Calculated properties

compound	symmetry	system	method	remark	ionization potential [eV]
GaHg2CsTe4	I222, #23	(001) slab, 18.9 Å film	PBEsol+D3(BJ)	-	5.3
NbTeI3	P2/c, #13	2D sheet, 1 layer	r²SCAN+D3(BJ)	-	5.4
Zn3Cd2Se2Te3	Cm, #8	(010) slab, 4.3 Å film	HSE06	-	6.1
SrLiP	P6_3/mmc, #194	(11-20) slab, 4.3 Å film	HSE06	-	2.9
CsClF6	R-3m, #166	(11-20) slab, 14.3 Å film	r²SCAN	-	8.0
MgCdZn2Se4	Cm	(010) surface, 6.2 Å film	HISS	-	6.6
CdHgS2	R-3m	(10-10) surface, 5.9 Å film	SG4	-	4.3
PbK2SeTe	P2_1/m, #11	(010) slab, 11.3 Å film	PBEsol	-	4.1
Bi2S2Se	R-3m, #166	2D sheet, 2 layers	TASK	-	6.6
Bi2Sb4Se4Te5	Cm	sheet, 1 layer	N12	doubtful	4.8
Sc2O2ClBr	-	2D sheet	MS-PBEl	doubtful	7.6
Sn4MoS10	C2/m, #12	2D sheet, 1 layer	HISS	-	7.4
CsNa2H2F	Immm	(010) surface, 4.6 Å film	PBEsol	-	4.2
CsMnBiCl6	P312	(11-20) surface, 10.2 Å film	HISS	-	7.8
AuAlClBr3	P1	sheet, 2 layers	TASK	doubtful	7.2
InCsBr3	R-3, #148	(10-10) slab, 9.4 Å film	LDA	-	5.5
Ba2HfOS3	Immm	(010) surface, 5.0 Å film	HSEsol	-	5.3
AgInHfS3	Cmcm	(010) surface, 22.5 Å film	rMS-RPBEl	-	4.7
Pt4S3Se3Te2	Cm, #8	2D sheet, 1 layer	HSE06+D3(BJ)	doubtful	5.5
Sr2ZnPAs	P21/m	(100) surface, 7.0 Å film	r²SCAN	-	3.2
ordered GaTe0.5S0.5	C2/m, #12	2D sheet, 1 layer	HISS	-	6.3
Na2FrP	Pmmn, #59	(100) slab, 9.9 Å film	PBEsol	-	2.8
Cs2KNiF6	Fm-3m	(110) surface, 9.4 Å film	HSE06	-	7.1
LaNbO4 (lanthanum niobate)	Cmc2_1, #36	(010) slab, 14.6 Å film	r²SCAN+D3(BJ)	-	6.6